Simulation summary

| formula | space group | system | theory | longest distance from Ti to its first shell of neighbours [Å] | strain normal to the (001) plane [%] |
|---|---|---|---|---|---|
| HfTi₃O₈ | C2/m | +2.4% biaxial strain in the (001) plane | GGA-PBE | 2.046 | -2.845 |